crystal	case	theory	length of the shortest adsorbate-to-surface O-Ag bond [angstrom]	largest change in carbon-oxygen bond length on adsorption [angstrom]
adsorbed ethanol on the bare (111) surface of silver	intact molecule, surface coverage 0.87 nm^-2	r2SCAN+rVV10	2.52	0.014